4H-SiC (P63mc) with P on 6.25% of the Si sites (3.0×10²¹ cm⁻³), periodic array of neutral dopants, site beside 4 C (quasi-cubic), at the undoped r2SCAN lattice, site symmetry 3m, no spin-orbit coupling by LAK on r²SCAN geometries (remark: not checked against measurements; another form is close in energy, and other methods may prefer it) → Fermi level above the conduction band edge (undoped host with as many electrons in jellium) 0.541 eV
amorphous In-Ga-Zn oxide (In:Ga:Zn = 1:1:2), Zn atom (bonded to 4 O at 1.91 to 2.10 Å), defect-free, quenched sample 1 by r²SCAN with semicore states (remark: such values missed their lab check; a learned potential made the glass) → quadrupole coupling C_Q of ⁶⁷Zn 24.0 MHz
displacement of one H$_2$O from [Fe(H$_2$O)$_6$]²⁺(aq) by CH$_2$N$_5$⁻(aq) to form [Fe(CH$_2$N$_5$)(H$_2$O)$_5$]⁺(aq), ligand, in any protonation state: 5-aminotetrazolate by PBE0-D3(BJ)/SMD//B3LYP-D4 with no outer waters (remark: the same calculation in ωB97M-V/SMD missed its lab check; the method's mean absolute error on like measurements is 8.8 log units) → log10 of the binding constant at 25 °C 5.4
isolated slab with 4 metal-atom layers built from bulk Fm-3m HfO$_2$ in the (111) orientation, uncovered surfaces, symmetry kept fixed by HSE06 on r²SCAN+rVV10 geometries (remark: not checked against measurements; keeps its phase only while its symmetry is held; the k-mesh can miss a band edge) → electron affinity (from the bulk band edge, mean of both faces) 2.48 eV
gas-phase ligand-exchange reaction ScCl$_3$ + AlH$_3$ → ScHCl$_2$ + AlH$_2$Cl by ωB97X-D3(BJ) → Sc-H distance (new bond in the first product) 1.79 Å, Sc-H Mayer bond order (new bond in the first product) 0.96, Hirshfeld charge on the Sc in the first product 0.71 e, Al-Cl distance (new bond in the second product) 2.10 Å, Al-Cl Mayer bond order (new bond in the second product) 1.18, Hirshfeld charge on the Al in the second product 0.52 e
gaseous Mo(CO)3, name: tricarbonylmolybdenum by ωB97M-V//ωB97X-D3(BJ) (remark: not checked against measurements) → vertical electron affinity 1.03 eV, adiabatic electron affinity 1.08 eV, anion vertical detachment energy 1.12 eV
gas-phase dissociative ionization e⁻ + Y(MeCp) → Y + MeCp⁺ + 2 e⁻ by CCSD(T)//ωB97X-D3(BJ) (remark: not checked against measurements; a ground state's spin is unsure; an atom's spin-orbit lowering may be too small) → thermochemical threshold energy at 0 K 12.29 eV
Si(100)-(2×1), with one NH2 and one H on each dimer, and every NH2 on the same side of the row, band of the bend of NH bonded to two Si (mixed with the wag of NH2 bonded to Si; the lower in wavenumber of 2 such; one mode per cell) at the reacting site after the step N-H* + SiMe3(NMe2) → N-SiMe3* + HNMe2, 1.2 nm² cell by r²SCAN+rVV10 (remark: not checked against measurements; this method's intensities are noisy on Si and Ge, and weak ones by twofold or more; the product may have lower forms) → infrared intensity (per cell, field normal to the surface) 12 km/mol
low-density a-InGaZnO$_4$ (ρ = 5.24 g/cm³), O atom (neighbours Ga at 1.81 Å (which has 4 O), Ga at 1.87 Å (4 O), In at 2.23 Å (6 O)), pristine, quenched model 3, 1 eV broadening, energies calibrated against the measured ZnO peak by r²SCAN with a full core hole (remark: not checked against measurements; a learned potential made the glass) → peak cross-section of the O K-edge absorption (1st of 2 peaks) 1.14 Mb, peak cross-section of the O K-edge absorption (2nd of 2 peaks) 0.39 Mb
aqueous reaction of [BF$_3$-F]⁻ with H$_3$O⁺ that splits the B-F bond by acid hydrolysis, 3 additional explicit water molecules, 1 M etchant, direct pathway without adduct formation by LC-ωPBE-D3(BJ)/SMD//B3LYP-D4 (remark: this method missed its lab check) → Gibbs energy of the reactant complex relative to the separated reactants (25 °C) 31.0 kJ/mol, Gibbs energy of the transition state relative to the separated reactants (B-O forms, B-F breaks and 2 H transfers, 25 °C) 134.4 kJ/mol, Gibbs energy of the product complex relative to the separated reactants (25 °C) 54.4 kJ/mol
tungstenite (WS$_2$) (P6$_3$/mmc, No. 194), Ba substituting for W (Ba$_{W}$) by G0W0@r²SCAN + r²SCAN+rVV10 relaxation energies (remark: not converged with the cell's size; not checked against measurements) → transition level above valence band (0/-1) 0.35 eV
SiCl$_2$N(CH$_3$)$_2$* → N(CH$_3$)$_2$* + SiCl$_2$* on Si-terminated TaSi$_2$(10$\bar{1}$2) by optB88-vdW//rev-vdW-DF2 (remark: not checked against measurements) → reaction energy (each species adsorbed separately) 0.31 eV
one Fe atom on free-standing monolayer 1T-PtS2 with two S vacancies, one in each face and as close as they can be by HSE06+rVV10 on r²SCAN+rVV10 geometries (remark: the same calculation in r2SCAN+rVV10 missed its lab check; the empty opening is metastable; a lower state that displaces an atom of the sheet isn't counted) → binding energy (at its deepest site, against the free atom, positive if bound) 4.06 eV, energy relative to an adatom on the pristine sheet (at its deepest site) -2.47 eV
dehydrated amorphous SiO$_2$ with strained, exposed Si sites and 1.4 free OH/nm², C atom (bonded to 3 H and C) of intact adsorbed BuSH, coverage 0.69 × 10¹⁴ cm⁻² by r²SCAN ΔSCF on r²SCAN+rVV10 geometries (remark: not checked against measurements; one small patch, and a learned potential made the glass; the surface is metastable, as it has a lower form) → core-level C 1s binding-energy shift (relative to C bonded to 3 H and C in gaseous BuSH) -0.37 eV, initial-state part of the C 1s shift (relative to C bonded to 3 H and C in gaseous BuSH) 0.40 eV, final-state (screening) part of the C 1s shift (relative to C bonded to 3 H and C in gaseous BuSH) -0.77 eV
H scission step SiH$_3$OC(CH$_3$)(CHC(CH$_3$)(O))* → SiH$_2$OC(CH$_3$)(CHC(CH$_3$)(O))* + H* on the (110) facet of Mo by harmonic transition-state theory on optB88-vdW//rev-vdW-DF2 (remark: the same calculation in rev-vdW-DF2 missed its lab check on barriers; it probably has a faster way to split) → log10 of the backward rate constant in s⁻¹ (300 °C, per site at unit coverages) 9.4, log10 of the reaction probability per collision from the gas (300 °C) 0.0
β-Si$_3$N$_4$(10$\bar{1}$0) slab with 2.3 HF adsorbed per nm² of its initially bare face, 1.32 nm² surface cell by r²SCAN+rVV10 (remark: a rebuilt layer, which a real surface needn't reach; from a provisional projection) → mean H-N ICOHP (added H bonded to 1 N) -8.61 eV, mean H-N bond order ICOBI (added H bonded to 1 N) 0.82
the aqueous oxidation of the Si-Si bond of SiH2(OH)-SiH3 (a cluster model of silicon) by HO2⁻, 3 further explicit waters, etchant at 1 mol/L, multistep oxidation by DLPNO-CCSD(T)/CBS//B3LYP-D4 plus ωB97M-V/SMD solvation (remark: this method missed its lab check; the change with temperature is unreliable) → log10 of the Eyring rate per bond in s⁻¹ (80 °C, 1 mol/L of etchant) 8.3
gaseous MoCl4⁻, quartet, anion of: molybdenum tetrachloride by ωB97X-D3(BJ) → Hirshfeld charge on the Mo atom 0.42 e, Hirshfeld charge on each Cl atom -0.35 e, Hirshfeld spin population on the Mo atom 2.49, Hirshfeld spin population on each Cl atom 0.13
the transition state of the gas-phase silylation Al(CH3)2Cl + Si2H6 → Al(SiH3)(CH3)2 + SiH3Cl, singlet path by ωB97X-D3(BJ) → Al-Cl distance (breaking bond) 2.27 Å, Al-Cl Mayer bond order (breaking bond) 0.65, Si-Si distance (breaking bond) 2.68 Å, Si-Si Mayer bond order (breaking bond) 0.58, Al-Si distance (forming bond) 2.55 Å, Al-Si Mayer bond order (forming bond) 0.46
the gas-phase dissociation SbCl2(OMe) → SbCl(OMe) + Cl by ωB97M-V//ωB97X-D3(BJ) (remark: not checked against measurements) → bond dissociation energy at 0 K 3.55 eV
rutile (TiO$_2$), Hf substituting for Ti (Hf$_{Ti}$), charge 0, atom: O with 2 Ti at 1.94 to 1.95 Å and 1 Hf at 2.05 Å, 2.1 Å from the defect by r²SCAN ΔSCF (remark: such values missed their lab check) → core-level O 1s binding-energy shift (relative to the perfect crystal) 0.04 eV, initial-state part of the O 1s shift (relative to the perfect crystal) -0.15 eV, final-state (screening) part of the O 1s shift (relative to the perfect crystal) 0.19 eV
CH$_2$CHCHCH + O → CH$_2$CHCHC + OH reaction with all species adsorbed on Rh(111) by optB88-vdW//rev-vdW-DF2 (remark: not checked against measurements) → reaction energy (each species adsorbed separately) 0.17 eV
clean GaAs(111)A-2×2, reaction SiH4(g) → SiH3* + H* (dissociative adsorption; SiH3 goes to the As atom and H to the Ga atom) at two bonded surface atoms (bare Ga and bare As), 1.66 nm² cell by rev-vdW-DF2//r²SCAN+rVV10 (remark: r2SCAN+rVV10 missed its lab check on barriers; a higher saddle may lie on the way) → activation barrier (from the adsorbed state) 1.11 eV, transition-state energy (relative to the separated reactants) 0.91 eV, reverse barrier 0.67 eV, overall barrier (largest rise from any state to a later one) 1.11 eV
gaseous Te2, name: ditellurium by ωB97X-D3(BJ) → Hirshfeld charge on each Te atom 0.00 e, Hirshfeld spin population on each Te atom 1
orthorhombic In$_2$RhBa (Cmcm, No. 63), r2SCAN-optimized geometry with lattice parameters a < c < b by HSE06 → ballistic conductance per area (across the (001) plane) 0.381 ×10¹⁵ S/m², ballistic conductance per area (across the (100) plane) 0.445 ×10¹⁵ S/m², ballistic conductance per area (across the (010) plane) 0.254 ×10¹⁵ S/m², ballistic conductance per area (across the (110) plane) 0.429 ×10¹⁵ S/m², ballistic conductance per area (across the (101) plane) 0.422 ×10¹⁵ S/m², ballistic conductance per area (across the (011) plane) 0.363 ×10¹⁵ S/m²
non-crystalline HfO$_2$ layer over a non-crystalline InGaZnO$_4$ underlayer, Ga atom (bonded to 4 O at 1.83 to 1.85 Å; 5.9 Å into the amorphous InGaZnO4 from the interface) in a stack by PBEsol ΔSCF on HSE06 geometries (remark: atoms' shifts narrowly missed their lab check; one small model of the interface) → core-level Ga 2p binding-energy shift (relative to the mean line inside the amorphous InGaZnO4) -0.12 eV, initial-state part of the Ga 2p shift (relative to the mean line inside the amorphous InGaZnO4) -0.10 eV, final-state (screening) part of the Ga 2p shift (relative to the mean line inside the amorphous InGaZnO4) -0.02 eV
gaseous SrH, name: strontium monohydride by binary-encounter-Bethe (BEB) theory on Hartree-Fock orbitals with an ωB97M-V threshold (remark: not checked against measurements) → electron-impact ionization rate coefficient (Maxwellian electrons, kT = 2 eV) 5.1e-15 m³/s, electron-impact ionization rate coefficient (Maxwellian electrons, kT = 3 eV) 1.6e-14 m³/s, electron-impact ionization rate coefficient (Maxwellian electrons, kT = 5 eV) 4.7e-14 m³/s, electron-impact ionization rate coefficient (Maxwellian electrons, kT = 10 eV) 1.1e-13 m³/s
the gas-phase reaction GaMe2(nPr) → GaMe2 + nPr by PBE0-D3(BJ) (remark: not checked against measurements) → bond dissociation enthalpy at 298 K 287.6 kJ/mol, reaction entropy at 298 K and 1 bar 179 J/(mol K)
Si$_2$H$_6$ adsorbed on the W(110)(2×1)-O surface with O in threefold hollows at 1/2 ML, undissociated, 0.88 molecules/nm² by rev-vdW-DF2 (remark: not checked against measurements; at best metastable, as a reacted form is lower in r2SCAN+rVV10) → adsorption energy (negative if bound) -0.52 eV
bare ruthenium(0001), inhibitor layer of chlorotrimethylsilane (bound by SiMe3Cl → SiC3H8Cl* + ½ H2), 1.57 nm² supercell by optB88-vdW//r²SCAN+rVV10 (remark: r2SCAN+rVV10 missed its lab check on layers' densities and losses) → reaction energy per added molecule (from 0 to 0.6 per nm²) -0.62 eV
dissociation step *CH$_2$CCH → *CH$_2$C + *CH on the Al-terminated (001) facet of theta-phase CuAl$_2$ by harmonic transition-state theory on optB88-vdW//rev-vdW-DF2 (remark: the same calculation in rev-vdW-DF2 missed its lab check on barriers) → log10 of the forward rate constant in s⁻¹ (200 °C) -4.3, log10 of the forward rate constant in s⁻¹ (300 °C) -1.1, log10 of the forward rate constant in s⁻¹ (400 °C) 1.1, log10 of the backward rate constant in s⁻¹ (300 °C, per site at unit coverages) -1.3
CH2C(O)CHCHCHCH adsorbed on Ir(211) by r²SCAN+rVV10//rev-vdW-DF2 (remark: the same calculation in rev-vdW-DF2 missed its lab check) → formation energy (against CH4(g), H2O(g) and H2(g)) 4.63 eV